r2SCAN+rVV10, from the optical spectrum gives Y5Bi4Se [No. 166] a Drude plasma frequency of 2.56 eV.

r2SCAN+rVV10, from the optical spectrum predicts that CoHf6N4 [No. 63] has a Drude plasma frequency of 3.41 eV.